First-principles data

Within ωB97M-V/SMD//B3LYP-D4, NH2O⁻ attack on SiH(GeH3)2–H (molecular model of SiGe) in water with rupture of the Si–H bond (1 M etchant, 3 more waters treated explicitly, associative channel) (remark: this method missed its lab check; the change with temperature is unreliable) is found to have a Gibbs free energy barrier at 80 °C (largest rise from the reactants or any preceding minimum) of 85.0 kJ/mol and a lg(k/s⁻¹) per bond from Eyring theory at 80 °C and c(etchant) = 1 mol/L of 0.3.

Within HSE06 on r2SCAN geometries, an O atom (bonded to 1 In and 3 Zn; 2.92 Å from the defect) at interstitial H (charge -1; as a hydroxyl; nearest metals Zn at 2.5 Å, Zn at 2.5 Å, In at 2.7 Å, In at 2.9 Å and Zn at 3.0 Å) in non-crystalline In-Zn oxide of metal composition In:Zn = 1:2 (remark: such values missed their lab check; a learned potential made the glass; it may ionize in a larger cell; metals trap two of the electrons, and in HSE06 such forms are almost never as stable as charge +1; includes a lasting rearrangement of the glass) is found to have a ¹⁷O QCC (C_Q) of 3.26 MHz.

Within rev-vdW-DF2, the reaction TiCpCl3* → TiCl3* + (Cp)* on Al-terminated Al3Ti(110) precovered with 17.1 Al per nm² (1.4 nm² cell) (remark: this method missed its lab check on clean surfaces' barriers; the barrier may be too high, as the path starts above the reactants' lowest state; DFT didn't follow the whole path; the clean surface's value is doubtful; it binds differently on the clean surface) is found to have a ΔEa,app (covered − clean), with gas-phase reference states of 0.91 eV.

Within rev-vdW-DF2, Si-terminated TaSi2(10-12) with subsurface interstitial F (least tightly bound of 5 adsorbed F per cell (4.9 per nm²), incorporated at its most favorable site 2.15 to 4.3 Å into the slab, with the others kept on the surface) (remark: a host atom moved far off its site) is found to have a F local vibrational mode (LVM) frequency, lowest of three, host frozen of 200 1/cm, a middle of the three vibrational frequencies of F (host atoms fixed) of 284 1/cm and a F local vibrational mode (LVM) frequency, highest of three, host frozen of 390 1/cm.

Within r²SCAN, a Ga atom (bonded to 4 O at 1.75 to 1.91 Å) in non-crystalline Ga-Zn oxide of metal composition Ga:Zn = 5:1 (undefected host, quenched structure no. 5) (remark: such values missed their lab check; a learned potential made the glass) is found to have a ⁷¹Ga quadrupolar coupling constant C_Q of -24.5 MHz and an asymmetry parameter η of the electric field gradient tensor of 0.73.

The band of the antisymmetric C-H stretch of CH3 bonded to Ga (4 modes per cell) at the reacting site before the step O-GaMe2* + H2O → O-GaMe(OH)* + CH4 (earlier: GaMe3 binds at O-H and loses Me as CH4) on amorphous InGaZnO4 surface model (OH coverage = 6.9 nm⁻²) (1.2 nm² per periodic cell) was studied in PBEsol (remark: one small patch, and a learned potential made the glass), where its average bond length for the stretching mode equals 1.103 Å.

the reaction AlH3(N(CH3)3)* → AlH2(N(CH3)3)* + H* on Al-terminated RuAl(100) precovered with 2.5 (EtCp) per nm² (1.61 nm² cell) was studied in r2SCAN+rVV10//rev-vdW-DF2 (remark: the same calculation in rev-vdW-DF2 missed its lab check on clean surfaces' barriers; the layer rearranges into a higher form than its reference, and a lower one may exist; the search may have missed a lower arrangement of the layer; any barrier to entering the layer is left out), where its saddle-point energy with respect to the gaseous reactant equals -0.39 eV.

the reaction Rh(CH2CHCH2)3(g) + Si2Cl6(g) → Rh(CH2CHCH2)2(SiCl3)(g) + SiCl3CH2CHCH2(g) was studied in ωB97M-V//ωB97X-D3(BJ) (remark: not checked against measurements), where its enthalpy change of the reaction at 298 K equals -115.4 kJ/mol, its free enthalpy of reaction ΔrG at 100 °C and 1 bar equals -124.0 kJ/mol, its free enthalpy of reaction ΔrG at 200 °C and 1 bar equals -126.3 kJ/mol, its free enthalpy of reaction ΔrG at 300 °C and 1 bar equals -128.6 kJ/mol and its free enthalpy of reaction ΔrG at 400 °C and 1 bar equals -130.9 kJ/mol.

The tantalum-nitrogen pair (TaHf–NO) in ordered Hf0.5Zr0.5O2 in Pc, #7 (polar orthorhombic phase, Hf and Zr in alternate (001) planes, charge -1, spin 1/2, on the O site with 2 Hf and 2 Zr at a mean 2.19 Å, about C1 symmetry, nucleus: Zr with 7 O at 2.04 to 2.25 Å, 3.46 Å from the atom with the most spin) was studied in r2SCAN on HSE06 geometries, where its Voronoi spin population of the atom equals 0.018 electrons.

the first transition state in aqueous cleavage of the Si-N bond of Si(NH2)(OH)2-N(SiH3)2 (cluster model of silicon nitride) by HF with H3PO4 (3 further explicit waters, etchant at 1 mol/L, its parts already together, associative path; at this point: Si-F forms and H transfer) was studied in B3LYP-D4/C-PCM, where its d(Si–N) for the bond to the leaving group equals 1.708 Å, its imag. freq. (abs. value) equals 173 1/cm, its d(Si–F) of the forming bond equals 2.434 Å and its angle between the incoming and leaving groups at the reaction center equals 84 degrees.

Cobalt at the indium position (CoIn) in bixbyite In2O3 in Ia-3, #206 (charge -1, spin 3/2, on the In site with 6 O at a mean 2.19 Å, about C2 symmetry, nucleus: Co with 6 O at 2.09 to 2.24 Å, part of the defect and with the most spin) was studied in HSE06 (remark: transition-metal guests' couplings missed their lab check; the orbital term is left out, and may be large), where its A_iso(⁵⁹Co) equals -164 MHz and its axial hyperfine interaction constant b for Co-59 (A∥ = a + 2b) equals -8.57 MHz.

A Zn atom (bonded to 5 O; 3.13 Å from the defect) at interstitial H (charge -1; as H on metal; nearest metals In at 1.8 Å, Zn at 2.1 Å, Ga at 2.7 Å, Zn at 3.1 Å and Ga at 3.5 Å) in amorphous 3:2:1 indium-gallium-zinc oxide was studied in r²SCAN (remark: such values missed their lab check; a learned potential made the glass; usually not the lowest form at this charge), where its electric quadrupole interaction constant C_Q(⁶⁷Zn) equals 16.2 MHz and its asymmetry parameter η of the electric field gradient tensor equals 0.79.